Calculated properties

[optB88-vdW//rev-vdW-DF2] the reaction SiHCl3* → SiHCl2* + Cl* on Co/Si-terminated CoSi(100) precovered with 20.5 Co per nm², 1.17 nm² cell (remark: the same calculation in rev-vdW-DF2 missed its lab check on clean surfaces' barriers; an adsorbed state may be short-lived; further bonds break past the saddle): reverse activation energy relative to the separately adsorbed products = 2.49 eV
[r2SCAN on HSE06 geometries] MgO [Fm-3m], Ti on Mg's site next to interstitial H, charge 0, spin 1/2, about Cs symmetry, nucleus: O with 5 Mg at 2.11 to 2.14 Å and 1 Ti at 2.15 Å, 2.15 Å from the atom with the most spin, mean of 2 alike (remark: in a test radical the isotropic part was over 25% off the all-electron value): a_iso(¹⁷O) = -0.13 MHz, anisotropic part b of the ¹⁷O hyperfine interaction (A∥ = a_iso + 2b) = -1.64 MHz
[rev-vdW-DF2] reaction 11 HfCpCl3(g) + 1/2 Si2Cl6(g) → Hf2Si(s) + 9 HfCl4(g) + 55/2 C2H2(g) (remark: this method missed its lab check, putting depositions too far uphill): ΔE_elec of reaction = 69.06 eV, reaction Gibbs energy at 200 °C with all gaseous species at partial pressures of 1 bar = 46.49 eV, reaction Gibbs energy at 300 °C with all gaseous species at partial pressures of 1 bar = 42.36 eV, reaction Gibbs energy at 400 °C with all gaseous species at partial pressures of 1 bar = 38.21 eV
[r2SCAN meta-GGA] melt-quenched amorphous InGaZnO₄ (quench rate 270 K/ps), O atom (bonded to 2 Ga and 1 Zn; 3.41 Å from the defect) at an O vacancy with one H 3.5 Å away (charge -1; as H on metal; the missing O was bonded to 1 In and 3 Zn; the metals nearest to the vacant site are In at 1.6 Å, In at 1.8 Å, Zn at 2.0 Å, Zn at 3.6 Å and In at 3.9 Å) (remark: such values missed their lab check; a learned potential made the glass; metals trap two of the electrons, and in HSE06 such forms are almost never as stable as charge +1; includes a lasting rearrangement of the glass): ¹⁷O quadrupolar coupling constant C_Q = 5.61 MHz, quadrupole asymmetry parameter η = 0.15
[PBEsol on r2SCAN geometries] extra Ir atom in PSG with P:Si = 1:8, midgap Fermi level (remark: not checked against measurements; the glass is a bond-switching model): equilibrium charge state = 0.00 e
[PBE0-D3(BJ)//ωB97X-D3(BJ)] gas-phase dissociative ionization e⁻ + Hf(NMe2)(OH)3 → Hf(OH)3 + NMe2⁺ (rearranged) + 2 e⁻ (remark: not checked against measurements): thermodynamic threshold energy at 0 K = 9.70 eV
[PBEsol ΔSCF on r2SCAN+rVV10 geometries] amorphous SiO2 with 2.1 OSiMe3 and 2.1 OH per nm², C atom (in C3H6O; bonded to 3 H and C; one of 2 alike) of reacted acetone (turned into C4H9O (with CH3 from the slab, on Si)), coverage 0.69 per nm² (remark: not checked against measurements; one small patch, and a learned potential made the glass; the surface is metastable, as it has a lower form; other products may be lower): ΔE_B(C 1s) versus C bonded to 3 H and C in acetone vapour = -1.75 eV
[RPBE ΔSCF on r2SCAN+rVV10 geometries] clean (110) surface of tungsten, S atom (bonded to 2 H, and to 2 W of the surface) of intact adsorbed H2S, 0.88 nm⁻² coverage (remark: its lab check passed, but had no case like this; at best metastable, as a reacted form is lower): S 2p3/2 BE (vs. E_F, one-point calibration to experiment) = 164.25 eV
[rev-vdW-DF2] (111) face of bare rhodium, ordered monolayer of the thiol C11H22S (R-SH → RS* + ½ H2, R = undec-10-enyl), surface density 4.6 molecules per nm², 2 in each cell: tail gauche bond count = 0 per cell, mean number of surface anchoring bonds = 2.5 per molecule, average S–Rh bond length (molecule–surface) = 2.40 Å
[HSE06 ΔSCF on r2SCAN+rVV10 geometries] Si(100)-(2×1), with one F on each dimer atom, C atom (in CF2; bonded to 2 F, and to 2 Si of the surface) of reacted CF2 (inserted into a surface Si-Si bond), coverage 0.85 per nm² (remark: other products may be lower): C 1s BE (vs. E_vac of the adsorbate-free surface, one-point calibration to experiment) = 293.83 eV
[r2SCAN+rVV10] a-TiSi₂O₆, one HCl molecule, at rest in the lowest-energy site of one cell, centered 2.96 Å from the nearest atom of the pristine glass, shortest contact H–O 1.66 Å (remark: a learned potential made the glass; for the intact gas, which may also react with the glass): q_Bader(molecule) = -0.03 e, molecular bond length = 1.326 Å, largest atomic displacement u_max (glass atoms only) = 0.23 Å, E_strain (glass) = 0.09 eV
[r2SCAN on r2SCAN+rVV10 geometries] hydroxylated anatase TiO2(001), with 4.7 terminal OH per nm², surface Ti atom (bonded to 5 O, and to F of the adsorbate; 1.6 Å below the adsorbate-free surface's top heavy atom; one of 3 alike) beside intact adsorbed HfF4, coverage 0.78 per nm² (remark: the real surface's full reconstruction is left out): ground-state QTAIM charge of Ti = 2.34 e, QTAIM charge of Ti in the presence of the core hole, including the hole's charge = 2.13 e, initial-state Ti 2p3/2 CLS range over like atoms (max − min) = 0.25 eV
[r2SCAN+rVV10] H-covered Si(001)-2×1, reaction GeH3(g) + H* → GeH4(g) (abstraction by a radical) at a surface Ge atom next to Ge, 2.36 nm² cell (remark: its k-points omit Γ, so the gap may be too wide): calculated thin-slab E_g including surface states prior to reaction = 1.99 eV, calculated E_LUMO − E_HOMO of the thin slab after the step (surface states counted, any volatile product removed) = 1.01 eV
[HSE06 on r2SCAN+rVV10 geometries] Pca2₁ ZrO₂ with 6.25% La on cation sites, compensated by vacancies on 1.56% of O sites, film constrained in plane to the (001) net of the polar phase, biaxially strained by +1%, own lowest-energy orientation, alloy modeled by one Zr₃₀La₂O₆₃ SQS (remark: not checked against measurements): calculated energy band gap (counting any defect levels) = 4.92 eV
[HISS] zinc-blende gallium arsenide, (V_Ga + Be_Ga) complex, total magnetic moment 3 μB for q = -1 and 2 μB for q = -2, metastable configuration at q = -1 (remark: the spin is unsure; the pair isn't bound at some charges; the carrier changes its orbital on the way; from an extrapolated curve; such barriers missed their lab check, and real ones can be far lower): classical h⁺ capture barrier (CCD curve crossing, q_initial = -2) = 0.19 eV
[RPBE//rev-vdW-DF2] surface reaction NH₃(ads) → NH₂(ads) + H(ads) on ScSi(010) with mixed Sc/Si termination (c < a < b) (remark: not checked against measurements): ΔE_r (each adsorbed species calculated separately) = -0.67 eV